Computed values

* lithium cobalt nitride (LiCoN) (space group Pmma), (001) surface: r²SCAN surface energy per unit area 0.4 J m-2
* S8O (space group Pca21), (301) surface: r2SCAN+rVV10 surface energy per unit area 0.2 J m-2
* MoAlGe (space group P3212), (11-22) surface: r²SCAN surface energy per unit area 2.1 J m-2
* D022 TaNi3 (space group I4/mmm), (111) surface, no spin: r²SCAN surface energy per unit area 2.8 J m-2